First-principles data

## low-cristobalite SiO2 (101) facet terminated by single silanols at 4.9/nm², Mg atom (in Cl3HfMgO; bonded to O, and to 4 O of the surface) of the adsorbed product of the step Mg-O-H* + HfCl4 → Mg-O-HfCl3* + HCl (earlier: MgCp2 binds at O-H and loses Cp as CpH, then H2O replaces the grafted group's Cp with OH, releasing CpH), adsorbed at an areal density of 0.61/nm²
r2SCAN+rVV10 results
remark: the product may have lower forms
interatomic distance between bonded Mg and O atoms: 1.90 Å
shortest adsorbate–surface Mg–O distance: 1.87 Å
max. Mg-O bond length (adsorbate-substrate): 2.30 Å
height h above the top non-H atom of the adsorbate-free slab: 0.3 Å